Relaxed structures from a DFT study of B on Si's site at the C core of the 30° Shockley partial in SiC (F-43m)

They can include metastable forms and reference structures, such as a clean host or a free molecule. Learned potentials proposed many of the starting structures, and made any amorphous part.

The defect in the dipole's cell (BC288Si287, charge -1), relaxed in r2SCAN:
576
Lattice="16.4965 -15.1155 0.7512 15.6266 15.1155 -0.6638 0 0 12.3218" pbc="T T T"
C 9.609 7.226 -0.271
Si 20.34 5.35 -0.168
C 20.322 7.228 -0.174
Si 11.403 7.85 -0.188
Si 22.093 7.867 -0.231
C 11.424 9.747 -0.168
C 16.852 2.198 -0.053
Si 13.265 2.823 -0.089
Si 18.615 2.832 -0.08
C 13.223 4.711 -0.14
C 18.572 4.716 -0.124
Si 15.001 5.337 -0.121
C 14.988 7.225 -0.132
Si 16.767 7.852 -0.129
C 16.774 9.739 -0.105
Si 13.22 10.37 -0.108
Si 18.553 10.367 -0.126
C 18.576 12.251 -0.076
Si 11.627 0.303 0.022
Si 16.93 0.312 0.032
C 13.27 12.263 -0.038
Si 15.071 12.899 -0.02
Si 9.976 -2.205 0.208
Si 20.632 -2.187 0.18
C 22.521 -5.334 0.32
C 8.273 -2.984 0.348
C 24.322 -2.76 0.334
C 6.465 -5.386 0.449
Si 8.254 -4.8 0.359
Si 24.316 -4.683 0.389
Si 4.719 -2.226 0.538
C 4.757 -0.333 0.639
Si 26.15 -2.174 0.652
Si 3.067 0.319 0.734
C 31.686 -0.32 0.841
Si 29.932 0.319 0.895
C 3.242 2.211 0.912
C 26.304 -0.284 0.954
Si 5.069 2.818 0.971
Si 26.524 2.897 1.135
C 5.101 4.713 1.059
C 26.545 4.768 1.167
Si 6.912 5.307 1.188
Si 8.71 7.868 1.242
C 7.374 -0.489 1.256
C 8.789 2.153 1.328
C 24.752 2.349 1.256
C 10.527 4.703 1.332
Si 22.994 5.393 1.285
C 22.983 7.259 1.292
Si 10.565 2.807 1.386
Si 21.27 2.848 1.4
C 15.903 4.712 1.427
C 21.235 4.731 1.364
Si 12.312 5.333 1.382
Si 17.676 5.341 1.416
C 12.305 7.226 1.366
C 17.658 7.225 1.406
Si 14.093 7.852 1.405
Si 19.433 7.854 1.377
C 14.107 9.743 1.431
C 19.433 9.734 1.396
Si 15.895 10.371 1.446
C 23.088 -0.308 1.491
Si 9.005 0.278 1.523
C 14.179 2.197 1.475
C 19.515 2.206 1.465
Si 15.947 2.825 1.475
C 15.937 12.261 1.506
Si 17.727 12.897 1.491
C 12.507 -0.321 1.61
C 17.843 -0.316 1.584
Si 14.263 0.311 1.578
Si 19.597 0.321 1.551
Si 24.728 0.53 1.591
C 14.403 -12.9 1.691
Si 16.188 -12.271 1.67
C 16.232 -10.38 1.73
Si 18.02 -9.754 1.743
Si 16.218 -4.716 1.739
C 16.171 -2.832 1.689
Si 12.598 -2.201 1.702
Si 17.939 -2.201 1.685
Si 12.69 -9.732 1.778
C 12.69 -7.852 1.796
C 18.032 -7.863 1.766
Si 14.464 -7.227 1.765
Si 19.821 -7.239 1.802
C 14.445 -5.344 1.752
C 19.811 -5.346 1.782
Si 10.882 -4.718 1.809
Si 21.599 -4.713 1.831
C 10.845 -2.836 1.769
C 21.557 -2.822 1.765
Si 7.364 -2.286 1.824
Si 23.334 -2.158 1.786
C 23.418 -7.89 1.92
Si 9.135 -7.239 1.893
C 9.122 -5.372 1.904
C 25.221 -5.331 1.965
Si 5.579 -4.755 2.004
C 5.594 -2.886 2.031
Si 27.027 -4.727 2.112
Si 5.813 0.276 2.103
C 27.067 -2.833 2.187
Si 28.886 -2.215 2.261
C 2.199 -0.324 2.269
Si 0.451 0.316 2.322
C 29.032 -0.32 2.413
Si 27.299 0.326 2.503
C 5.992 2.156 2.506
C 27.379 2.227 2.644
Si 25.66 5.391 2.73
Si 7.823 2.741 2.785
Si 23.89 2.951 2.824
C 7.815 4.664 2.772
C 23.876 4.802 2.813
Si 9.608 5.317 2.844
C 9.609 7.229 2.811
Si 22.095 7.873 2.849
C 22.163 2.226 2.941
C 13.22 4.708 2.941
Si 20.342 5.352 2.912
C 14.988 7.225 2.948
C 20.324 7.232 2.906
Si 11.404 7.854 2.893
C 11.421 9.752 2.913
Si 22.223 0.333 3.041
C 11.483 2.187 2.972
C 16.855 2.199 3.026
Si 13.262 2.818 2.994
Si 18.616 2.832 3
C 18.574 4.717 2.955
Si 15.001 5.336 2.96
Si 16.769 7.853 2.951
C 16.779 9.742 2.975
Si 13.218 10.372 2.974
Si 18.561 10.37 2.954
C 13.262 12.265 3.045
C 18.603 12.26 3.004
C 15.184 -0.318 3.127
C 20.485 -0.309 3.119
Si 11.575 0.303 3.131
Si 16.938 0.313 3.109
Si 15.061 12.899 3.061
C 17.063 -12.903 3.199
Si 18.862 -12.276 3.21
C 13.506 -2.836 3.243
Si 15.265 -2.202 3.216
C 9.787 -0.336 3.207
Si 13.53 -12.263 3.251
C 13.567 -10.373 3.302
C 18.907 -10.383 3.283
Si 20.707 -9.765 3.339
Si 15.348 -9.747 3.28
C 15.354 -7.858 3.301
Si 11.8 -7.227 3.347
Si 17.136 -7.233 3.302
C 11.782 -5.349 3.337
C 17.12 -5.345 3.288
Si 13.548 -4.716 3.292
Si 18.901 -4.719 3.305
C 18.853 -2.831 3.25
Si 9.941 -2.207 3.307
Si 20.628 -2.194 3.265
C 10.031 -7.862 3.406
C 20.723 -7.866 3.356
Si 22.52 -7.243 3.433
C 22.523 -5.331 3.399
Si 8.217 -4.726 3.447
C 8.178 -2.812 3.444
C 24.332 -2.749 3.411
C 6.455 -5.371 3.53
Si 24.319 -4.679 3.468
Si 4.774 -2.239 3.617
Si 26.18 -2.185 3.73
C 4.952 -0.346 3.708
Si 3.155 0.304 3.802
C 31.659 -0.321 3.926
C 26.421 -0.316 4.045
Si 29.91 0.319 3.985
Si 24.774 0.529 3.956
C 3.263 2.199 3.987
Si 5.079 2.808 4.048
C 5.106 4.708 4.133
Si 26.538 2.905 4.22
C 26.55 4.773 4.249
C 24.781 2.344 4.341
Si 6.91 5.314 4.272
Si 8.71 7.871 4.323
C 8.752 2.128 4.426
C 10.518 4.693 4.415
C 21.233 4.731 4.444
Si 22.992 5.394 4.372
C 12.303 7.223 4.446
C 22.982 7.259 4.373
C 19.511 2.206 4.546
Si 10.551 2.793 4.478
Si 21.266 2.848 4.484
C 15.903 4.711 4.508
Si 12.309 5.328 4.464
Si 17.676 5.34 4.496
C 17.657 7.223 4.487
Si 14.092 7.85 4.485
Si 19.432 7.851 4.458
C 14.107 9.741 4.51
C 19.428 9.729 4.481
Si 15.894 10.37 4.524
C 23.197 -0.272 4.596
Si 14.276 0.31 4.646
Si 19.585 0.321 4.641
C 14.181 2.196 4.554
Si 15.949 2.825 4.554
C 15.937 12.26 4.581
Si 17.726 12.897 4.564
C 12.526 -0.324 4.67
C 17.833 -0.317 4.669
C 14.396 -12.9 4.772
Si 16.183 -12.269 4.751
C 16.23 -10.379 4.811
Si 18.019 -9.751 4.823
C 18.032 -7.86 4.846
Si 14.464 -7.226 4.847
C 14.443 -5.343 4.835
Si 16.217 -4.716 4.821
C 10.851 -2.852 4.834
C 16.168 -2.832 4.772
C 21.574 -2.809 4.845
Si 12.603 -2.207 4.774
Si 17.936 -2.202 4.767
Si 8.93 0.262 4.829
Si 12.693 -9.729 4.86
C 12.69 -7.849 4.878
Si 19.823 -7.236 4.883
C 19.815 -5.341 4.863
Si 10.885 -4.729 4.881
Si 21.605 -4.706 4.911
Si 23.364 -2.14 4.873
C 23.418 -7.887 5.001
Si 9.135 -7.244 4.955
C 9.124 -5.38 4.95
C 25.22 -5.33 5.046
Si 5.574 -4.765 5.097
C 5.577 -2.9 5.145
Si 7.338 -2.292 5.097
Si 27.025 -4.727 5.198
C 27.062 -2.833 5.281
Si 28.879 -2.209 5.35
C 2.204 -0.322 5.317
Si 0.454 0.316 5.38
Si 5.724 0.29 5.365
C 29.008 -0.314 5.516
Si 27.252 0.338 5.603
C 5.958 2.177 5.606
C 7.341 -0.49 5.686
C 27.378 2.232 5.73
Si 25.656 5.392 5.81
Si 7.803 2.752 5.888
Si 23.895 2.909 5.893
C 7.809 4.669 5.855
C 23.88 4.78 5.889
Si 9.605 5.318 5.928
C 9.609 7.228 5.891
Si 22.092 7.863 5.931
C 22.16 2.227 6.016
C 13.222 4.711 6.021
C 18.572 4.715 6.037
Si 15.001 5.336 6.041
Si 20.34 5.348 5.993
C 14.987 7.224 6.029
C 20.321 7.226 5.987
Si 11.404 7.852 5.974
Si 16.766 7.851 6.032
C 11.424 9.748 5.993
Si 18.55 10.364 6.036
Si 22.257 0.344 6.103
C 11.498 2.186 6.051
C 16.852 2.198 6.108
Si 13.268 2.823 6.074
Si 18.615 2.831 6.082
C 16.772 9.737 6.056
Si 13.22 10.371 6.053
C 18.569 12.248 6.086
C 13.269 12.263 6.123
Si 15.07 12.899 6.141
C 15.169 -0.318 6.214
C 20.502 -0.303 6.183
Si 11.66 0.299 6.212
Si 16.929 0.312 6.194
C 17.064 -12.903 6.274
Si 13.529 -12.263 6.335
Si 18.864 -12.276 6.287
C 13.496 -2.832 6.328
C 18.856 -2.829 6.328
Si 15.259 -2.202 6.299
Si 20.631 -2.188 6.341
C 9.967 -0.36 6.295
C 13.567 -10.373 6.383
C 18.908 -10.384 6.359
Si 20.708 -9.77 6.418
Si 15.347 -9.747 6.361
C 15.355 -7.859 6.382
C 20.723 -7.87 6.436
Si 11.796 -7.223 6.43
Si 17.136 -7.233 6.383
C 11.773 -5.344 6.423
C 17.121 -5.345 6.368
Si 13.543 -4.714 6.375
Si 18.902 -4.717 6.385
Si 9.986 -2.245 6.395
C 10.022 -7.851 6.488
Si 22.519 -7.247 6.516
C 22.521 -5.335 6.482
Si 8.253 -4.811 6.524
C 8.272 -2.994 6.516
C 24.322 -2.76 6.495
C 6.462 -5.391 6.611
Si 24.316 -4.683 6.55
Si 4.709 -2.232 6.705
Si 26.15 -2.173 6.813
C 4.735 -0.338 6.815
Si 3.051 0.319 6.903
C 31.685 -0.32 7.002
C 26.305 -0.284 7.114
Si 29.931 0.319 7.056
C 3.238 2.21 7.075
Si 5.066 2.815 7.142
C 5.1 4.711 7.223
Si 26.524 2.897 7.296
C 26.545 4.768 7.328
C 7.368 -0.502 7.418
C 24.752 2.349 7.416
Si 6.911 5.304 7.364
Si 22.994 5.391 7.446
Si 8.709 7.867 7.406
C 8.784 2.139 7.49
C 10.524 4.699 7.494
C 21.235 4.73 7.525
Si 12.31 5.33 7.546
C 12.304 7.224 7.527
C 22.983 7.257 7.454
Si 19.432 7.852 7.539
C 14.178 2.196 7.637
C 19.515 2.206 7.626
Si 10.561 2.801 7.557
Si 15.946 2.824 7.636
Si 21.27 2.847 7.562
C 15.902 4.711 7.589
Si 17.675 5.34 7.577
C 17.657 7.224 7.567
Si 14.091 7.85 7.567
C 14.106 9.742 7.593
C 19.43 9.731 7.558
Si 15.893 10.37 7.607
C 17.843 -0.317 7.745
C 23.088 -0.309 7.651
Si 14.266 0.31 7.75
Si 19.598 0.321 7.712
C 15.935 12.26 7.668
Si 17.724 12.896 7.655
Si 16.187 -12.271 7.831
C 16.171 -2.832 7.85
Si 17.939 -2.202 7.846
C 12.513 -0.322 7.792
Si 9 0.261 7.787
Si 24.728 0.53 7.752
C 14.402 -12.9 7.852
C 16.231 -10.38 7.891
Si 18.02 -9.755 7.904
Si 12.69 -9.732 7.939
C 18.032 -7.863 7.926
Si 14.464 -7.227 7.926
C 14.444 -5.344 7.913
C 19.811 -5.346 7.943
Si 16.217 -4.717 7.9
C 10.847 -2.841 7.95
C 21.557 -2.823 7.926
Si 12.599 -2.202 7.871
Si 23.334 -2.159 7.947
C 12.689 -7.853 7.957
Si 19.821 -7.239 7.963
Si 10.882 -4.72 7.98
Si 21.598 -4.713 7.992
Si 7.362 -2.301 8.001
C 23.418 -7.892 8.086
Si 9.135 -7.242 8.055
C 9.124 -5.378 8.066
C 25.221 -5.332 8.127
Si 5.577 -4.76 8.167
C 5.589 -2.892 8.193
Si 27.026 -4.728 8.274
C 27.067 -2.833 8.349
Si 5.801 0.27 8.274
Si 28.885 -2.215 8.423
C 2.191 -0.325 8.436
Si 0.446 0.316 8.486
C 29.032 -0.32 8.575
Si 27.298 0.325 8.664
C 5.99 2.147 8.669
C 27.379 2.227 8.805
C 7.818 4.644 8.941
Si 25.661 5.39 8.891
Si 7.839 2.698 8.988
Si 23.89 2.95 8.985
C 23.876 4.802 8.975
Si 9.606 5.307 9.011
C 9.608 7.223 8.972
Si 22.094 7.873 9.011
C 11.48 2.181 9.135
C 22.163 2.226 9.102
C 13.218 4.705 9.102
C 18.574 4.717 9.116
Si 14.998 5.334 9.122
Si 20.342 5.352 9.073
C 14.987 7.223 9.109
C 20.324 7.232 9.067
Si 11.402 7.85 9.055
Si 16.768 7.852 9.113
C 11.421 9.75 9.075
C 16.778 9.741 9.136
Si 13.217 10.371 9.135
Si 18.561 10.37 9.116
Si 22.223 0.333 9.202
C 16.855 2.199 9.187
Si 13.255 2.813 9.157
Si 18.616 2.832 9.161
C 13.261 12.264 9.206
C 18.603 12.26 9.165
Si 15.06 12.898 9.223
C 15.189 -0.319 9.291
C 20.485 -0.309 9.28
Si 11.539 0.296 9.316
Si 16.94 0.313 9.272
C 17.06 -12.903 9.361
Si 13.53 -12.263 9.412
Si 18.86 -12.276 9.374
C 18.906 -10.383 9.445
Si 15.347 -9.747 9.441
C 17.12 -5.345 9.449
C 13.509 -2.837 9.407
C 18.853 -2.831 9.411
Si 15.266 -2.203 9.378
Si 20.628 -2.194 9.426
C 13.567 -10.373 9.463
Si 20.706 -9.767 9.503
C 15.354 -7.859 9.462
C 20.722 -7.866 9.518
Si 11.801 -7.228 9.509
Si 17.136 -7.233 9.463
C 11.784 -5.353 9.501
Si 13.549 -4.717 9.455
Si 18.901 -4.719 9.466
Si 9.927 -2.178 9.492
C 9.742 -0.313 9.47
C 10.031 -7.863 9.569
Si 22.519 -7.244 9.596
C 22.522 -5.331 9.561
Si 8.219 -4.727 9.609
Si 24.319 -4.68 9.629
C 8.179 -2.825 9.604
C 24.331 -2.75 9.572
C 6.456 -5.372 9.692
Si 4.774 -2.237 9.782
Si 26.18 -2.185 9.891
C 4.948 -0.348 9.87
Si 3.156 0.303 9.966
C 31.657 -0.321 10.089
Si 29.909 0.319 10.147
Si 24.774 0.528 10.117
C 3.262 2.199 10.148
C 26.421 -0.316 10.207
Si 5.081 2.802 10.212
C 5.106 4.705 10.294
Si 26.538 2.905 10.382
C 26.55 4.773 10.41
Si 6.913 5.304 10.435
C 24.781 2.343 10.502
Si 22.992 5.395 10.533
C 22.982 7.26 10.534
Si 8.709 7.867 10.484
C 8.771 2.013 10.613
Si 10.522 2.755 10.645
Si 21.266 2.849 10.645
C 10.513 4.676 10.576
C 21.234 4.731 10.605
Si 12.302 5.318 10.625
C 12.301 7.218 10.607
C 17.659 7.225 10.648
Si 14.089 7.847 10.646
Si 19.434 7.854 10.619
C 19.433 9.734 10.641
C 14.182 2.196 10.714
C 19.511 2.207 10.707
Si 15.948 2.825 10.714
C 15.904 4.712 10.668
Si 17.676 5.341 10.657
C 14.106 9.74 10.671
Si 15.894 10.369 10.685
C 15.937 12.26 10.742
Si 17.728 12.897 10.726
C 12.531 -0.325 10.829
C 17.835 -0.317 10.83
C 23.197 -0.272 10.757
Si 14.273 0.31 10.806
Si 19.586 0.321 10.802
C 14.395 -12.9 10.934
Si 16.182 -12.269 10.913
C 16.17 -2.832 10.933
Si 12.601 -2.205 10.934
Si 17.937 -2.201 10.928
C 16.229 -10.378 10.972
Si 18.018 -9.751 10.985
Si 12.693 -9.73 11.021
C 12.691 -7.851 11.04
C 18.032 -7.86 11.007
Si 14.465 -7.226 11.008
Si 19.822 -7.236 11.044
C 14.445 -5.344 10.996
C 19.815 -5.341 11.024
Si 10.885 -4.724 11.043
Si 16.217 -4.717 10.982
C 10.853 -2.853 10.995
C 21.574 -2.809 11.006
Si 23.363 -2.14 11.034
B 8.943 0.246 11.013
Si 9.135 -7.242 11.116
C 9.125 -5.38 11.112
Si 21.605 -4.706 11.072
C 23.418 -7.891 11.162
C 25.219 -5.332 11.207
Si 7.361 -2.256 11.243
Si 5.58 -4.754 11.258
C 5.591 -2.888 11.305
Si 27.024 -4.729 11.359
C 27.061 -2.834 11.442
Si 28.879 -2.209 11.511
C 2.206 -0.322 11.479
Si 0.456 0.316 11.542
Si 5.776 0.291 11.512
C 7.432 -0.445 11.73
C 29.007 -0.314 11.678
Si 27.252 0.338 11.764
C 5.963 2.178 11.765
C 27.378 2.232 11.892
Si 7.825 2.714 12.023
C 7.813 4.655 12.01
C 23.88 4.781 12.05
Si 25.656 5.393 11.971
Si 23.895 2.909 12.054
Si 9.603 5.311 12.083
C 11.503 2.189 12.212
C 22.16 2.227 12.177
C 9.922 -0.32 12.348
C 20.502 -0.303 12.344
Si 22.257 0.345 12.265
C 17.064 -12.903 12.435
Si 18.865 -12.277 12.447
C 15.171 -0.318 12.373
Si 13.529 -12.263 12.496
C 13.568 -10.374 12.545
C 18.908 -10.384 12.52
Si 15.347 -9.747 12.523
C 15.355 -7.859 12.543
Si 17.136 -7.233 12.544
C 17.122 -5.345 12.53
Si 13.543 -4.714 12.535
Si 18.903 -4.717 12.546
C 13.498 -2.833 12.487
C 18.857 -2.829 12.49
Si 15.259 -2.202 12.458
Si 20.708 -9.77 12.577
C 20.723 -7.869 12.596
C 10.023 -7.85 12.649
Si 11.796 -7.224 12.59
C 11.775 -5.346 12.581
Si 22.519 -7.246 12.674
